DFT results

* dissociative ionization of gas-phase BH(AsH3) by electron impact to give B(AsH3)⁺ + H + 2e⁻: B2GP-PLYP-D3(BJ)//ωB97X-D3(BJ) (remark: not checked against measurements; a ground state's spin is unsure; a species has a lower, rearranged form; the neutral has a lower form) thermochemical threshold energy at 0 K 10.33 eV
* gas-phase dissociative ionization e⁻ + Zn(OtBu) → Zn + OtBu⁺ (rearranged) + 2 e⁻: PBE0-D3(BJ)//ωB97X-D3(BJ) (remark: not checked against measurements) thermochemical threshold energy at 0 K 7.13 eV
* dissociative electron ionisation of an isolated SiFCl molecule giving neutral SiF, Cl⁺ and 2 outgoing electrons: ωB97M-V//ωB97X-D3(BJ) (remark: not checked against measurements) thermochemical threshold energy at 0 K 17.73 eV
* gas-phase ion-pair formation e⁻ + AlCl2(NEt2) → AlCl(NEt2)⁺ + Cl⁻ + e⁻: PBE0-D3(BJ)//ωB97X-D3(BJ) (remark: not checked against measurements) thermochemical threshold energy at 0 K 7.91 eV
* the gas-phase dissociative ionization e⁻ + Mo(CO)3(NH3) → Mo(CO)3 + NH3⁺ + 2 e⁻: B2GP-PLYP-D3(BJ)//ωB97X-D3(BJ) (remark: not checked against measurements) thermochemical threshold energy at 0 K 11.42 eV
* dissociative attachment process e + AlH2(SiH3) → H⁻ + AlH(SiH3) in the gas phase: B2GP-PLYP-D3(BJ)//ωB97X-D3(BJ) (remark: not checked against measurements) thermochemical threshold energy at 0 K 2.90 eV
* gas-phase ion-pair formation e⁻ + Me2O → CH2OMe⁺ + H⁻ + e⁻, parent molecule: dimethyl ether: CCSD(T)//ωB97X-D3(BJ) (remark: not checked against measurements) thermochemical threshold energy at 0 K 10.30 eV
* loss of neutral GaCl2 on electron ionization of gaseous GaCl2(NC4H8) to leave a rearranged NC4H8⁺ cation and 2 free electrons, ligand: pyrrolidino: ωB97M-V//ωB97X-D3(BJ) (remark: not checked against measurements) thermochemical threshold energy at 0 K 8.26 eV